Computed values

When rutile-type ZrO2 (P42/mnm) is calculated with a calculation of effective masses (r2SCAN on HSE06's structure, without spin-orbit coupling), the electron DOS mass is 3.46 m0, the density of states effective mass of holes m_dh is 1.95 m0, the average effective mass of holes is 1.94 m0, the minimum CB to CB+1 separation ΔE_min around the CBM is 0.00 eV, the smallest principal value of the conduction-band effective mass tensor is 0.98 m0 and the electron effective mass in the heaviest direction is 1.00 m0. When Mg3SeS2 (Cc) is calculated with a calculation of effective masses (r2SCAN on HSE06's structure, without spin-orbit coupling), the electron DOS mass is 0.26 m0, the density of states effective mass of holes m_dh is 4.41 m0, the average effective mass of holes is 1.77 m0, the minimum CB to CB+1 separation ΔE_min around the CBM is 1.47 eV, the smallest principal value of the conduction-band effective mass tensor is 0.26 m0 and the electron effective mass in the heaviest direction is 0.26 m0. When cesium hexafluorogermanate (Cs2GeF6) (Fm-3m) is calculated with a calculation of effective masses (r2SCAN on HSE06's structure, without spin-orbit coupling), the electron DOS mass is 0.59 m0, the minimum CB to CB+1 separation ΔE_min around the CBM is 2.15 eV, the smallest principal value of the conduction-band effective mass tensor is 0.59 m0, the electron effective mass in the heaviest direction is 0.59 m0, the energy of the lowest opposite-spin conduction state above the conduction band minimum is 0.00 eV and the splitting between the lowest and next conduction bands at the conduction band minimum is 2.21 eV. When laurionite-type strontium hydroxide iodide is calculated with r2SCAN, the electron DOS mass is 0.32 m0, the density of states effective mass of holes m_dh is 2.95 m0, the minimum CB to CB+1 separation ΔE_min around the CBM is 0.36 eV, the smallest principal value of the conduction-band effective mass tensor is 0.28 m0, the electron effective mass in the heaviest direction is 0.37 m0 and the energy of the lowest opposite-spin conduction state above the conduction band minimum is 0.00 eV. When KSnO2 (P-1) is calculated with r2SCAN+rVV10, the electron DOS mass is 1.11 m0, the density of states effective mass of holes m_dh is 3.34 m0, the minimum CB to CB+1 separation ΔE_min around the CBM is 0.08 eV, the smallest principal value of the conduction-band effective mass tensor is 0.50 m0, the electron effective mass in the heaviest direction is 2.51 m0 and the energy of the lowest opposite-spin conduction state above the conduction band minimum is 0.00 eV. When MgZn3S4 (P-43m) is calculated with a calculation of effective masses (r2SCAN on HSE06's structure, without spin-orbit coupling), the electron DOS mass is 0.22 m0, the density of states effective mass of holes m_dh is 2.76 m0, the average effective mass of holes is 0.94 m0, the minimum CB to CB+1 separation ΔE_min around the CBM is 0.93 eV, the smallest principal value of the conduction-band effective mass tensor is 0.22 m0 and the electron effective mass in the heaviest direction is 0.22 m0. We ran r2SCAN on orthorhombic SrSnO3 (Pnma) and found that its electron DOS mass is 0.36 m0, its density of states effective mass of holes m_dh is 3.74 m0, its minimum CB to CB+1 separation ΔE_min around the CBM is 2.88 eV, its smallest principal value of the conduction-band effective mass tensor is 0.33 m0, its electron effective mass in the heaviest direction is 0.40 m0 and its energy of the lowest opposite-spin conduction state above the conduction band minimum is 0.00 eV. When zinc-blende ZnPo is calculated with r2SCAN, the electron DOS mass is 0.01 m0, the density of states effective mass of holes m_dh is 1.44 m0, the minimum CB to CB+1 separation ΔE_min around the CBM is 4.36 eV, the smallest principal value of the conduction-band effective mass tensor is 0.02 m0, the electron effective mass in the heaviest direction is 0.02 m0 and the energy of the lowest opposite-spin conduction state above the conduction band minimum is 0.00 eV. When K2Nb3Br9 (C2/m) is calculated with a calculation of effective masses (r2SCAN on HSE06's structure, without spin-orbit coupling), the electron DOS mass is 10.53 m0, the density of states effective mass of holes m_dh is 7.00 m0, the average effective mass of holes is 9.66 m0, the minimum CB to CB+1 separation ΔE_min around the CBM is 0.00 eV, the smallest principal value of the conduction-band effective mass tensor is 13.51 m0 and the electron effective mass in the heaviest direction is 23.88 m0. We ran a calculation of effective masses (r2SCAN on HSE06's structure, without spin-orbit coupling) on Mg3WO6 (P21/c) and found that its electron DOS mass is 2.49 m0, its density of states effective mass of holes m_dh is 5.53 m0, its average effective mass of holes is 3.72 m0, its minimum CB to CB+1 separation ΔE_min around the CBM is 0.21 eV, its smallest principal value of the conduction-band effective mass tensor is 1.40 m0 and its electron effective mass in the heaviest direction is 2.43 m0. We ran r2SCAN+rVV10, without spin-orbit coupling, at 300 K on CdSbSe2Cl (Pnma) and found that its electron DOS mass is 0.66 m0 and its density of states effective mass of holes m_dh is 4.78 m0. We ran r2SCAN+rVV10 on Li2HgSnSe4 (I-42m) and found that its electron DOS mass is 0.17 m0, its density of states effective mass of holes m_dh is 1.96 m0, its minimum CB to CB+1 separation ΔE_min around the CBM is 1.97 eV, its smallest principal value of the conduction-band effective mass tensor is 0.16 m0, its electron effective mass in the heaviest direction is 0.21 m0 and its energy of the lowest opposite-spin conduction state above the conduction band minimum is 0.00 eV. When BaSr2(PO4)2 (R-3m) is calculated with a calculation of effective masses (r2SCAN on HSE06's structure, without spin-orbit coupling), the electron DOS mass is 1.55 m0, the density of states effective mass of holes m_dh is 8.39 m0, the average effective mass of holes is 4.51 m0, the minimum CB to CB+1 separation ΔE_min around the CBM is 0.00 eV, the smallest principal value of the conduction-band effective mass tensor is 0.86 m0 and the electron effective mass in the heaviest direction is 1.29 m0. We ran a calculation of effective masses (r2SCAN on HSE06's structure, without spin-orbit coupling) on zinc-blende gallium antimonide and found that its electron DOS mass is 0.03 m0, its density of states effective mass of holes m_dh is 0.94 m0, its average effective mass of holes is 0.28 m0, its minimum CB to CB+1 separation ΔE_min around the CBM is 2.48 eV, its smallest principal value of the conduction-band effective mass tensor is 0.03 m0 and its electron effective mass in the heaviest direction is 0.03 m0. In experiments on it, the hole mass is 0.06 m_e (smallest effective mass) and the electron mass is 0.044 m_e (band edge). We ran r2SCAN+rVV10 on InAlSe3 (P61) and found that its electron DOS mass is 0.98 m0, its density of states effective mass of holes m_dh is 5.67 m0, its minimum CB to CB+1 separation ΔE_min around the CBM is 0.08 eV, its smallest principal value of the conduction-band effective mass tensor is 0.58 m0, its electron effective mass in the heaviest direction is 0.76 m0 and its energy of the lowest opposite-spin conduction state above the conduction band minimum is 0.00 eV. When Sn3WO6 (C2/c) is calculated with r2SCAN+rVV10, the electron DOS mass is 2.28 m0, the density of states effective mass of holes m_dh is 7.76 m0, the minimum CB to CB+1 separation ΔE_min around the CBM is 0.07 eV, the smallest principal value of the conduction-band effective mass tensor is 1.23 m0, the electron effective mass in the heaviest direction is 2.04 m0 and the energy of the lowest opposite-spin conduction state above the conduction band minimum is 0.00 eV. When Ag3Bi7S12 (C2/m) is calculated with r2SCAN+rVV10, without spin-orbit coupling, at 300 K, the electron DOS mass is 0.50 m0 and the density of states effective mass of holes m_dh is 0.61 m0. When CaZrN2 (R-3m) is calculated with r2SCAN, the electron DOS mass is 0.86 m0, the density of states effective mass of holes m_dh is 0.89 m0, the minimum CB to CB+1 separation ΔE_min around the CBM is 4.23 eV, the smallest principal value of the conduction-band effective mass tensor is 0.31 m0, the electron effective mass in the heaviest direction is 0.32 m0 and the energy of the lowest opposite-spin conduction state above the conduction band minimum is 0.00 eV. We ran a calculation of effective masses (r2SCAN on HSE06's structure, without spin-orbit coupling) on In2Te2Se (Cc) and found that its electron DOS mass is 0.18 m0, its density of states effective mass of holes m_dh is 2.01 m0, its average effective mass of holes is 0.83 m0, its minimum CB to CB+1 separation ΔE_min around the CBM is 0.25 eV, its smallest principal value of the conduction-band effective mass tensor is 0.17 m0 and its electron effective mass in the heaviest direction is 0.20 m0. We ran r2SCAN on thallium gallium telluride (TlGaTe2) (I4/mcm) and found that its electron DOS mass is 0.95 m0, its density of states effective mass of holes m_dh is 1.00 m0, its minimum CB to CB+1 separation ΔE_min around the CBM is 0.63 eV, its smallest principal value of the conduction-band effective mass tensor is 0.35 m0, its electron effective mass in the heaviest direction is 0.42 m0 and its energy of the lowest opposite-spin conduction state above the conduction band minimum is 0.00 eV. When TiPN3 (C2/c) is calculated with r2SCAN, the electron DOS mass is 3.54 m0, the density of states effective mass of holes m_dh is 1.77 m0, the minimum CB to CB+1 separation ΔE_min around the CBM is 0.00 eV, the smallest principal value of the conduction-band effective mass tensor is 1.07 m0, the electron effective mass in the heaviest direction is 1.38 m0 and the energy of the lowest opposite-spin conduction state above the conduction band minimum is 0.00 eV. When ilmenite-type ZnSnO3 (R-3) is calculated with r2SCAN, the electron DOS mass is 0.23 m0, the density of states effective mass of holes m_dh is 12.23 m0, the minimum CB to CB+1 separation ΔE_min around the CBM is 3.98 eV, the smallest principal value of the conduction-band effective mass tensor is 0.23 m0, the electron effective mass in the heaviest direction is 0.24 m0 and the energy of the lowest opposite-spin conduction state above the conduction band minimum is 0.00 eV. We ran r2SCAN, without spin-orbit coupling, at 300 K on Rb2AgNbSe4 (Fddd) and found that its electron DOS mass is 4.23 m0 and its density of states effective mass of holes m_dh is 2.83 m0. We ran r2SCAN+rVV10, without spin-orbit coupling, at 300 K on MgBe2P2 (P-3m1) and found that its electron DOS mass is 0.53 m0 and its density of states effective mass of holes m_dh is 1.12 m0.